{"formula": "ZnGeN2", "sg": "I-42d", "xc": "GGA-PBEsol", "reciprocal of the direction-averaged inverse hole effective mass [m_0]": 0.406, "isotropic shear modulus μ (Hill approximation) [GPa]": 97.70, "E_VRH [GPa]": 248.8, "elastic constant C11 [GPa]": 260.6, "elastic constant C12 [GPa]": 138.7}
{"formula": "monoclinic Mo2SSeTe2", "sg": "No. 6", "case": "on the lattice of Ti2SSeTe2", "xc": "r²SCAN+rVV10", "lowest optical-branch frequency at the BZ center (negative for an imaginary mode) [cm^-1]": 97.01}
{"formula": "rhombohedral Al2Ga3P2As3", "sg": "No. 160", "xc": "MACE-MPA-0 (machine-learned potential)", "atomic volume [Å3/atom]": 22.4}
{"formula": "Ga2Al2N3Sb", "sg": "Cmm2", "xc": "GGA-PBEsol", "formation energy from the elements [eV per atom]": -0.28}
{"formula": "full-Heusler AuBa2Sb", "case": "+1.5% biaxial strain in the (001) plane", "xc": "LDA", "atomic volume [Å3/atom]": 33.0}
{"formula": "trigonal Lu2BaO3", "sg": "No. 164", "xc": "GGA-PBEsol", "bulk modulus K [GPa]": 106}
{"formula": "K5H4Cl", "sg": "Immm", "xc": "r²SCAN+D4", "CBM effective mass [m_0]": 0.63}
{"formula": "monoclinic AuCsTe2Se", "sg": "No. 15", "xc": "GGA-PBEsol", "longitudinal wave velocity of the polycrystalline aggregate [km s⁻¹]": 1.961, "isotropic aggregate VS [km s⁻¹]": 0.998, "θD^el [K]": 102.3}
{"formula": "tetragonal PbMg2SiP4", "sg": "No. 82", "xc": "SCAN0", "atomic volume [Å3/atom]": 23.0}
{"formula": "XA-type AlCoTi2", "xc": "SevenNet-0 (machine-learned potential)", "remark": "without LO-TO splitting", "ω_max(Γ) [cm^-1]": 274}
{"formula": "orthorhombic Zr4CN", "sg": "No. 65", "xc": "HSEsol", "lowest optical-branch frequency at the BZ center (negative for an imaginary mode) [cm^-1]": 77.15}
{"formula": "Mg2CdZnTe4", "sg": "P-4m2", "case": "at 3 GPa", "xc": "r²SCAN", "remark": "without LO-TO splitting", "ω_max(Γ) [cm^-1]": 311}